{"formula": "amorphous gallium zinc oxide with an atomic Ga:Zn ratio of 2:1", "case": "Zn atom (bonded to 4 O; 3.50 Å from the defect) at an O vacancy holding one H (charge -1; as H on metal; the missing O was bonded to 2 Ga and 2 Zn; nearest metals Ga at 1.6 Å, Ga at 2.1 Å, Zn at 2.4 Å, Zn at 3.3 Å and Zn at 3.4 Å)", "xc": "DFT (r2SCAN)", "remark": "such values missed their lab check; a learned potential made the glass; metals trap two of the electrons; includes a lasting rearrangement of the glass; the sign means little, as η is near 1", "⁶⁷Zn quadrupole coupling constant (C_Q) [MHz]": 14.1, "electric-field-gradient (EFG) asymmetry η": 0.99}
{"formula": "low-quartz SiO2(0001) slab, 9.7 geminal silanols per nm², after OH → Cl exchange at 0.7 per nm²", "case": "recoil ejection of SiCl(OH) from the surface, 21.83 eV center-of-mass recoil of SiCl(OH) along the outward normal, with its Si atom 1.60 Å below the highest atom and 2 Si-O bonds to the substrate, cell area 1.44 nm², T = 0 K, one trajectory", "xc": "r2SCAN molecular dynamics", "ΔE_pot at 91.42 fs [eV]": 16.21}
{"formula": "the reaction HCOOH* → HCO* + OH* on Ru(0001) precovered with 0.6 cymene per nm²", "case": "1.59 nm² cell, cymene: p-cymene", "xc": "r2SCAN+rVV10//rev-vdW-DF2", "remark": "not checked against measurements; an adsorbed state may be short-lived", "reaction energy with each species adsorbed separately [eV]": -0.55}
{"formula": "Al2=O• dangling bond near the a-Al2O3/1L MoS2 interface", "case": "1.6 Å into the amorphous Al2O3 from interface 1, total charge 0, reaction: O-H + H′2 → O-H′ + HH′", "xc": "RPBE", "remark": "one path at one site in one model; an end point may not be fully relaxed; more than one step, with one saddle converged; the path dips below its start; not checked against measurements", "activation barrier in the forward direction [eV]": 1.48}
{"formula": "splitting of surface-bound CHCCHCC into surface-bound CCCHCC and H on the Al/Co-terminated (110) face of CoAl already carrying 3.3 adsorbed iodine atoms per square nanometer", "case": "in-plane cell area 0.91 nm²", "xc": "RPBE//rev-vdW-DF2", "remark": "the barrier may be too high, as the path starts above the reactants' lowest state", "forward barrier Ea,fwd, referenced to the adsorbed reactant [eV]": 1.25, "transition-state energy relative to the separately adsorbed products [eV]": 1.01, "difference in gas-referenced transition-state energy between the covered and clean surfaces (covered − clean) [eV]": 1.18}
{"formula": "Al(CH2CHCH2)(N(CH3)2)2 adsorbed on Al-terminated Ni2Al3(10-11)", "xc": "RPBE//rev-vdW-DF2", "remark": "the same calculation in rev-vdW-DF2 missed its lab check on binding energies", "harmonic free energy of adsorption at 10 Pa and 200 °C [eV]": 0.30, "harmonic free energy of adsorption at 10 Pa and 300 °C [eV]": 0.66, "harmonic free energy of adsorption at 10 Pa and 400 °C [eV]": 1.03}
{"formula": "isolated W adatom on Al(111) with 25% Pb in the top layer", "xc": "DFT (PBEsol)", "remark": "the same calculation in r2SCAN+rVV10 missed its lab check on metal adatoms; the adatom is metastable, as it's lower once it enters or rearranges the surface; the added element's arrangement is assumed", "adatom adsorption energy E_ads (gas-phase atom as zero, negative if bound) [eV]": -5.652}
{"formula": "reaction Ni(CH2CHCH2)Cp(g) + 2 Al(CH3)3(g) → NiAl(s) + 1/8 Al(CH3)2Cp(g) + 7/8 Al(CH2CHCH2)(CH3)2(g) + CpH(g) + 15/8 C2H4(g) + 7/4 H2(g)", "xc": "RPBE//rev-vdW-DF2", "remark": "this method missed its lab check, putting depositions too far uphill", "reaction energy (electronic) [eV]": 0.32, "Gibbs reaction energy at 200 °C, all gases at 1 bar each [eV]": -1.22, "Gibbs reaction energy at 300 °C, all gases at 1 bar each [eV]": -1.48, "Gibbs reaction energy at 400 °C, all gases at 1 bar each [eV]": -1.75}
{"formula": "[Sn(C2H3O2)(OH)3(H2O)2](aq) + C2H4O2(aq) = [Sn(C2H3O2)2(OH)2(H2O)2](aq) + H2O", "case": "ligand, in any protonation state: acetate", "xc": "DLPNO-CCSD(T)/CBS//B3LYP-D4 plus ωB97M-V/SMD solvation with no outer waters", "remark": "not checked against measurements, and ωB97M-V/SMD's mean absolute error on binding constants is 9.3 log units", "log10 equilibrium constant (25 °C)": 1.4}
{"formula": "gaseous Mn(CO)2(NCMe)", "case": "name: (acetonitrile)dicarbonylmanganese", "xc": "ωB97M-V//ωB97X-D3(BJ)", "remark": "not checked against measurements; spin-contaminated; a ground state's spin is unsure", "adiabatic electron affinity (AEA) [eV]": 1.31}
{"formula": "amorphous indium gallium oxide with an atomic In:Ga ratio of 1:1", "case": "In atom (neighbours O at 2.18, 2.19, 2.22, 2.23 and 2.37 Å; H at 1.76 Å; nearest metal Ga at 3.11 Å; 1.76 Å from the defect) at interstitial H (charge -1; as H on metal; nearest metals In at 1.8 Å, Ga at 2.9 Å, Ga at 3.0 Å, Ga at 3.2 Å and Ga at 3.3 Å)", "xc": "r2SCAN ΔSCF", "remark": "not checked against measurements; a learned potential made the glass; usually not the lowest form at this charge; without the cell's charged background, about 0.2 eV higher per unit of positive charge", "In 3d core-level binding energy shift relative to the In average in the defect-free film [eV]": -0.67}
{"formula": "β-Si3N4", "sg": "P63/m", "case": "Mg on Si's site next to Si on N's site, charge -1, C1 symmetry, local vibrational mode: the 2nd highest of 6, mostly of atoms other than the defect's Mg", "xc": "DFT (r2SCAN)", "remark": "the structure may be metastable in r2SCAN", "ω_harm [cm^-1]": 1224, "harmonic wavenumber after ¹⁴N → ¹⁵N isotope substitution at an N site 1.92 Å from the defect Mg atom [cm^-1]": 1202}
{"formula": "CuI (copper iodide)", "sg": "F-43m", "case": "stretched along [111], otherwise unconstrained", "xc": "RPBE", "remark": "the same calculation in r2SCAN missed its lab check; the functionals may not fail in the same way", "theoretical tensile strength, taken at the first true-stress peak [GPa]": 3.27}
{"formula": "antiparallel bilayer of CdI2-type ZnBr2 on PtSe2 sliding from AbC AcB to AbC BaC stacking", "case": "site order bottom to top, uppercase = anion, coherently strained layers", "xc": "HSE06-D3(BJ) on r2SCAN+rVV10 geometries", "remark": "not checked against measurements", "change in the vacuum-to-vacuum electric potential difference, top minus bottom [mV]": -64.0, "switchable 2D polarization (half the absolute change in out-of-plane dipole moment per unit area) [pC/m]": 0.283}
{"formula": "Al3Ru2", "sg": "I4/mmm", "case": "nickel impurity atoms dissolved, chemical potentials bounded by the elemental phases or spontaneous vacancy formation, competing compounds not considered", "xc": "optB86b-vdW on r2SCAN geometries", "remark": "the same calculation in r2SCAN missed its lab check; this route is in doubt", "equilibrium activation energy for diffusion by the Ru vacancy mechanism, relative to its most stable site (Ru-rich limit) [eV]": 5.31, "equilibrium Ea for Al-vacancy-assisted diffusion from the ground-state site, Ru-rich [eV]": 2.75, "equilibrium Ea for Ru-vacancy-assisted diffusion from the ground-state site, Al-rich [eV]": 3.64, "equilibrium activation energy for diffusion by the Al vacancy mechanism, relative to its most stable site (Al-rich limit) [eV]": 6.65}
{"formula": "reaction Rh(CO)* → Rh* + CO* on Si-terminated MnP-type RhSi(011) (axes b < a < c) precovered with 15.2 Si per nm²", "case": "in-plane cell area 1.58 nm²", "xc": "r2SCAN+rVV10//rev-vdW-DF2", "remark": "this method puts whole depositions too far uphill; the surface itself rearranges", "reaction energy with each species adsorbed separately [eV]": 1.20}
{"formula": "InGaZnO4 quenched into the amorphous state at 3 K ps⁻¹", "case": "In atom (neighbours O at 2.06, 2.08, 2.14, 2.22 and 2.34 Å; nearest metal Ga at 3.03 Å; 4.93 Å from the defect) at an O vacancy holding one H (charge 0; as H on metal; the missing O was bonded to 2 In and 1 Zn; nearest metals In at 1.9 Å, In at 2.1 Å, Zn at 2.1 Å, Ga at 3.3 Å and Zn at 3.4 Å)", "xc": "DFT (r2SCAN)", "remark": "a learned potential made the glass; it may ionize in a larger cell; this form is never the stable one in HSE06", "integrated s spin density within the atom's PAW sphere [electrons]": 0.006, "np↑ − np↓ within the atomic PAW sphere [electrons]": 0.001, "local d spin magnetization in the PAW sphere [electrons]": 0.000}
{"formula": "single Cu adatom at a close-packed step on the Ni(100) surface", "xc": "transition-state theory on r2SCAN+rVV10 with RPBE's prefactor", "remark": "this method missed its lab check on barriers", "jump rate per path parallel to the step at its foot, 25 °C [s⁻¹]": 550000, "jump rate per path parallel to the step at its foot, 100 °C [s⁻¹]": 1.3e+07, "jump rate per path parallel to the step at its foot, 250 °C [s⁻¹]": 4.7e+08, "jump rate per path parallel to the step at its foot, 400 °C [s⁻¹]": 3.4e+09}
{"formula": "WSi2 (tungsten disilicide)", "sg": "I4/mmm", "case": "vacancy-mediated migration of niobium, substitutional on the W site, paired with a W vacancy, chemical potentials limited by the elemental phases or spontaneous vacancy formation, competing compounds neglected", "xc": "RPBE on r2SCAN geometries", "remark": "the same calculation in r2SCAN missed its lab check; may not be converged with the cell's size; a structure wasn't relaxed in its final electronic state; an upper bound; diffusion in real samples may be far faster", "Q with thermal equilibrium vacancies (W-rich limit) [eV]": 9.33, "Q with thermal equilibrium vacancies (Si-rich limit) [eV]": 8.42}
{"formula": "amorphous gallium zinc oxide with an atomic Ga:Zn ratio of 1:5", "case": "mean spectrum of 8 random O atoms, defect-free, melt-quenched sample 3, broadened by 1 eV, energy scale aligned to the experimental peak of ZnO", "xc": "r2SCAN with a full core hole", "remark": "not checked against measurements; a learned potential made the glass", "height of the only peak in the O K-edge absorption cross-section [Mb]": 1.04}
{"formula": "amorphous solid Ta72Si18C10", "case": "liquid-quenched", "xc": "DFT (PBEsol)", "remark": "a learned potential made the glass", "density (ρ) [g cm⁻³]": 14.2}
{"formula": "Al2O3 on (110)-oriented In0.5Ga0.5As", "case": "Ga atom (bonded to 1 F at 2.02 Å and 3 As at 2.43 to 2.50 Å; bonded to the added F; 1.4 Å into the In0.5Ga0.5As from the interface) at a Ga dangling bond (backed by three As) with added F (charge 0; 0.6 Å into the In0.5Ga0.5As from the interface) in a stack", "xc": "r2SCAN ΔSCF on HSE06 geometries", "remark": "atoms' shifts narrowly missed their lab check; one small model of the interface; the alloy is an ordered stand-in", "Ga 2p binding energy shift referenced to the average in the interior of defect-free In0.5Ga0.5As [eV]": 0.36}
{"formula": "alpha-gallium(III) oxide", "sg": "R-3c", "case": "Pt_i defect", "xc": "hybrid DFT (HSE06)", "remark": "a lower state may be missing; spin-orbit coupling matters here, and is left out; less sure for a partly filled d or f shell; the host's gap may be too narrow; the guest may have taken a host atom's site; this method missed its lab check", "trap level Et − Ev (2+/4+) [eV]": 2.63, "trap depth Ec − Et (2+/4+) [eV]": 2.01}
{"formula": "CH3C(CH2)NC(CH2)NC(CH3)CH3* → CH3C(CH2)NC(CH2)NC(CH2)CH3* + H* on η2-CuAl(001) (Al/Cu-terminated, axis convention b < c < a)", "xc": "harmonic transition-state theory on rev-vdW-DF2", "remark": "this method missed its lab check on barriers", "log10 of the forward rate coefficient in s⁻¹ at 200 °C": 3.9, "log10 of the forward rate coefficient in s⁻¹ at 300 °C": 5.6, "log10 of the forward rate coefficient in s⁻¹ at 400 °C": 6.8, "300 °C reverse rate constant per site at unit coverages, log10(k/s⁻¹)": 5.0}
{"formula": "amorphous mixed oxide of indium, gallium and zinc in the atomic proportions 2:1:1", "case": "O atom (bonded to 1 In, 1 Ga and 1 Zn at 1.81 to 2.05 Å), pristine structure from quench run 8", "xc": "DFT (r2SCAN)", "remark": "such values missed their lab check; a learned potential made the glass", "¹⁷O QCC (C_Q) [MHz]": 4.49, "electric-field-gradient (EFG) asymmetry η": 0.68}
{"formula": "alpha-aluminum oxide", "case": "nearest-neighbor Zn_Al–C_Al pair, q = +2, S = 1, approximate C1 symmetry", "xc": "r2SCAN on HSE06 geometries", "N↑ − N↓ summed over all Al atoms [electrons]": -0.03, "N↑ − N↓ summed over all C atoms [electrons]": 0.00, "N↑ − N↓ summed over all O atoms [electrons]": 1.98, "N↑ − N↓ summed over all Zn atoms [electrons]": 0.05}
{"formula": "gaseous ZrO(OH)", "case": "name: hydroxooxozirconium", "xc": "G0W0@ωB97X-D3(BJ)//ωB97X-D3(BJ)", "remark": "not checked against measurements", "negative of the energy of occupied level 1 relative to vacuum, counted from the highest, degenerate levels grouped [eV]": 6.8, "negative of the energy of occupied level 2 relative to vacuum, counted from the highest, degenerate levels grouped [eV]": 10.9, "negative of the energy of occupied level 3 relative to vacuum, counted from the highest, degenerate levels grouped [eV]": 11.3, "negative of the energy of occupied level 4 relative to vacuum, counted from the highest, degenerate levels grouped [eV]": 12.2, "negative of the energy of occupied level 5 relative to vacuum, counted from the highest, degenerate levels grouped [eV]": 12.5, "negative of the energy of occupied level 6 relative to vacuum, counted from the highest, degenerate levels grouped [eV]": 16.6}
{"formula": "wurtzite Al0.75Sc0.25N with Hf on 6.25% of the cation sites and compensating vacancies on 2.08% of the cation sites", "case": "(0001) film at +2% biaxial strain, one quasi-random Al32Sc12Hf3N48 cell, lowest unconstrained path found for polarization reversal in 48 formula units", "xc": "r2SCAN+rVV10", "volume per cation at the transition state [Å^3]": 22.93, "c/a ratio in the transition-state geometry": 1.423, "calculated bandgap (at the transition state) [eV]": 2.66}
{"formula": "hydroxylated m-HfO2(-111) with terminal and bridging OH coverages of 2.3 and 2.3 nm⁻²", "case": "C atom (bonded to 2 H and 2 C; one of 2 alike) of intact adsorbed butanal, adsorbed at a surface density of 0.76 × 10¹⁴ per cm²", "xc": "PBEsol ΔSCF on r2SCAN+rVV10 geometries", "remark": "not checked against measurements; a bond of the surface opens", "core-level C 1s binding-energy shift (relative to C bonded to 2 H and 2 C in gaseous butanal, a mean over 2 such atoms) [eV]": -1.33}
{"formula": "α-Ga2O3 (R-3c) doped with F on 2.08% of the O sites (1.3×10²¹ cm⁻³)", "case": "periodically repeated neutral dopants, lattice constants fixed at the undoped r2SCAN values, no SOC", "xc": "LAK on r2SCAN geometries", "remark": "not checked against measurements", "band velocity renormalization v/v_undoped at the Fermi surface (corrected for Brillouin-zone folding)": 1, "Bloch character of the unfolded band at the Fermi energy [%]": 98, "F-projected weight of the band at EF [%]": 0.8, "site-projected band weight at the Fermi surface (replaced atom, before doping) [%]": 1.0}
{"formula": "Si vacancy with added H near the interface of nitrided SiO2 on 4H-SiC(11-20)", "case": "2.2 Å into the 4H-SiC from interface 1", "xc": "hybrid DFT (HSE06)", "remark": "one site in one model; shallow levels aren't counted; the passivant doesn't stay bonded at the defect; the defect moves or rebonds away from this site; includes a wider rearrangement of the stack; its rebonding leaves an atom further out short of a bond; its depth differs with its charge; a broken-symmetry spin state", "q(EF = E_VBM), 4H-SiC [e]": 3, "defect charge state with the Fermi level at the conduction band edge of 4H-SiC [e]": -3}
{"formula": "reaction SiF2I2* → SiFI2* + F* on Si-terminated ZrSi2(021) (axes c < a < b)", "xc": "optB88-vdW//rev-vdW-DF2", "remark": "not checked against measurements", "reaction energy with each species adsorbed separately [eV]": -0.89}